DFT results

At the MS2 level, Hg₆Se₄TeS (Cm) (remark: doubtful: it includes the strain energy of another functional's geometry) shows an energy of formation of -0.16 eV per atom. At the r2SCAN+D3(BJ)-ATM level, K₃Mg₂F₇ (I4/mmm) shows an energy of formation of -3.51 eV per atom. According to WC, CaAuGaAl₂ (I4mm) has an energy of formation of -0.58 eV per atom. At the r²SCAN level, ZrSi3CGe3 (R3m) shows an energy of formation of -0.02 eV per atom. According to PET-OMat-S (machine-learned potential), NbW₄TiC₆ (P-6m2) has an energy of formation of -0.22 eV per atom. At the SevenNet-0 (machine-learned potential) level, Al5P3NSb (R3m) shows an energy of formation of -0.45 eV per atom. According to PET-OMat-S (machine-learned potential), Co₂RuSi₂ (I4/mmm) has an energy of formation of -0.15 eV per atom. At the vdW-DF3-opt2 level, PtZnAgSb (F-43m) shows an energy of formation of 0.06 eV per atom. According to PBEsol, CuAuAg4 (C2/m) has an energy of formation of 0.02 eV per atom. According to HSE06, NbTaV (Imma) has an energy of formation of 0.03 eV per atom. At the PBEsol level, Ag₂InO₄ (I4₁/a) shows an energy of formation of -0.61 eV per atom. At the r²SCAN level, Mo3Al (Immm) shows an energy of formation of -0.11 eV per atom. According to rMS-RPBEl, MgTi₂Sn (P4/mmm) has an energy of formation of -0.21 eV per atom. At the optB88-vdW level, Zr3S2Se4 (P-3m1) (remark: doubtful: it includes the strain energy of another functional's geometry) shows an energy of formation of -1.63 eV per atom. According to MS1, Na₂Al₂Po₃Te (Fmm2) has an energy of formation of -0.52 eV per atom. According to HSE06, Rb₂SnCl₂I₄ (C2/m) has an energy of formation of -1.22 eV per atom.